Simulation summary

PBE with spin-orbit coupling gives Bi2GeSe4 (R3m) a band-gap energy from DFT-PBE with SOC of 0.00 eV.
PBE with spin-orbit coupling predicts that CsRbSn2Bi2 (P-6m2) has a band-gap energy from DFT-PBE with SOC of 0.10 eV.